PtAu4Cu5 (P4/mmm) / PET-MAD-S 1.6 (machine-learned potential) (remark: without LO-TO splitting) / ω_max(Γ) 203 cm⁻¹
YScFe2CGe2 (Cm) / r²SCAN (remark: without LO-TO splitting) / ω_max(Γ) 912 cm⁻¹
Sr2TaO4 (I4/mmm) / MACE-MPA-0 (machine-learned potential) (remark: without LO-TO splitting) / ω_max(Γ) 571 cm⁻¹
Ga2AlB2P5 (Cm) / PET-OMAD-S+D3(BJ) (machine-learned potential) (remark: without LO-TO splitting) / ω_max(Γ) 719 cm⁻¹
SrCaCu2P2 (P-3m1) / PET-MAD-S 1.6 (machine-learned potential) (remark: without LO-TO splitting) / ω_max(Γ) 267 cm⁻¹
CaAs2 (P21/m) / SevenNet-0 (machine-learned potential) (remark: doubtful: it relaxed to a cell whose proportions differ from the given one's by over 8%; without LO-TO splitting) / ω_max(Γ) 232 cm⁻¹
BaAuIn2Ge (I4mm) / LDA (remark: without LO-TO splitting) / ω_max(Γ) 196 cm⁻¹
LaY3Ag2 (P4/mmm) / MACE-MPA-0 (machine-learned potential) (remark: without LO-TO splitting) / ω_max(Γ) 117 cm⁻¹